Simulation summary

At the PBE+D4 level, NaLi2H3 (P-3m1) (+2% uniaxial strain along [11-20], other dimensions held) shows a theoretical minimum direct band gap of 3.825 eV.
At the DFT-LDA level, NaFeSn2O6 (C2/c) (spins ferromagnetic) shows a net magnetization of 0.50 μB/atom.
According to GFN1-xTB (tight binding), ordered Ge$_{0.25}$Si$_{0.75}$ (P3m1, No. 156) has a frequency of the lowest Γ-point optical mode (negative values denote imaginary frequencies) of 77.13 cm^-1.
According to PET-OMat-S (machine-learned potential), Ti$_8$C$_5$ (R$\bar{3}$m, No. 166) (under 4 GPa) has a volume of 12.2 Å³ per atom.
At the PET-OMat-S (machine-learned potential) level, ordered GeS$_{0.375}$Se$_{0.625}$ (C2/m, No. 12) shows a frequency of the lowest Γ-point optical mode (negative values denote imaginary frequencies) of -117.1 cm^-1.
According to r²SCAN, Rb3NiV2O8 (P-3m1) has a largest atomic spin magnetic moment of 1.900 Bohr magnetons.
At the r²SCAN level, Hf2Zr2C3P (R-3m) shows a theoretical band gap E$_g$ of 0.00 eV.
At the GGA-PBE level, TiTaO$_4$ (I$\bar{4}$m2, No. 119) (under 12 GPa) shows a N(E) within ~0.2 eV of E$_F$ of 0.600 states/eV per atom.
At the r²SCAN level, zinc-blende manganese monoantimonide shows a theoretical band gap E$_g$ of 0.00 eV.
According to PBE+D3(BJ), ordered W$_{0.75}$Mo$_{0.25}$Se$_2$ (P$\bar{6}$m2, No. 187) ((0001) biaxial strain, ε = -1%) has an out-of-plane strain ε$_⊥$ for the (0001) orientation of 0.406 %.
According to rev-vdW-DF2, ordered Sn$_{0.5}$Si$_{0.5}$C (P$\bar{6}$m2, No. 187) has a bulk elastic modulus of 74 GPa.
According to r²SCAN, AlBN$_2$ (P3m1, No. 156) ((0001) biaxial strain, ε = -2.4%) has a theoretical minimum direct band gap of 5.523 eV.
At the r²SCAN+D3(BJ) level, CuF (copper monofluoride) (I4/mmm, No. 139) shows a N(E) within ~0.2 eV of E$_F$ of 0.451 states/eV per atom, a Fermi-surface average of v$_F$ of 1.984 10⁵ m/s, a near-E$_F$ spin polarization of -62.02 % and a largest atomic spin magnetic moment of 0.074 Bohr magnetons.
At the MACE-MPA-0 (machine-learned potential) level, MoCoAl$_2$ (P4/mmm, No. 123) shows an elastic stiffness c44 of 102.0 GPa, a ν$_H$ of 0.326, an aggregate compressional wave velocity V$_P$ of 6.337 km/s, a transverse sound velocity v$_t$ of the polycrystalline aggregate of 3.223 km/s and an elastic-constant Debye temperature T$_D$ of 454.0 K.
According to GGA-PBE, GeHf$_2$O$_6$ (C222, No. 21) ((100) biaxial strain, ε = +1.5%) has a static ε$_r$ of 4.8.
At the GLLB-SC level, InGaO3 (R-3) (+1.6% biaxial strain in the (0001) plane) shows a reciprocal of the direction-averaged inverse hole effective mass of 2.318 m0.
At the DFT-LDA level, VPd3 (Pm-3m) shows a theoretical band gap E$_g$ of 0.00 eV.
According to PW91, Hf4WSi5 (R-3m) (at 12 GPa) has a volume of 17.2 Å³ per atom.
According to MACE-MPA-0 (machine-learned potential), HfNi$_2$Si$_2$ (I4/mmm, No. 139) (under 3 GPa) has a volume of 13.4 Å³ per atom.
At the MACE-MPA-0 (machine-learned potential) level, Ba$_6$GaN$_5$ (P6$_3$/mcm, No. 193) shows a heat of formation of -0.45 eV per atom.
At the MACE-MPA-0+D3(BJ) (machine-learned potential) level, ordered InSb$_{0.75}$P$_{0.25}$ (P$\bar{4}$3m, No. 215) (+1.5% uniaxial strain parallel to [110]) shows a frequency of the lowest Γ-point optical mode (negative values denote imaginary frequencies) of 39.28 cm^-1.
According to revPBE, Ca$_2$BiTaO$_6$ (Pmm2, No. 25) has an electron effective mass m* of 2.55 m0.
At the r²SCAN level, Ge3N2O3 (Cmc21) shows a volume of 10.8 Å³ per atom.
According to SevenNet-0 (machine-learned potential), bracewellite (HCrO$_2$) has a Voigt–Reuss–Hill shear modulus of 62.90 GPa, a polycrystalline Young's modulus (Hill) of 165.1 GPa, a ν$_H$ of 0.313, an aggregate compressional wave velocity V$_P$ of 7.495 km/s, a transverse sound velocity v$_t$ of the polycrystalline aggregate of 3.912 km/s and an elastic-constant Debye temperature T$_D$ of 636.4 K.